Calculated properties

With DFT-r2SCAN, we obtain for a substitutional nitrogen impurity (N_O) in amorphous InGaZnO$_4$ (where the host O had bonds of 1.89, 2.07, 2.13 and 2.15 Å to Ga, Zn, In and Zn, respectively) (remark: a learned potential made the glass; not checked against measurements, and a related check on crystals missed; one site in one model) a reaction energy E$_r$ for occupying the vacant O site from ½N$_2$ (charge state going from 0 to -1, electron chemical potential at the CBM, negative if downhill) of 0.65 eV and a reaction energy E$_r$ for occupying the vacant O site from ½N$_2$ (charge state going from +2 to -1, electron chemical potential at the CBM, negative if downhill) of 1.49 eV.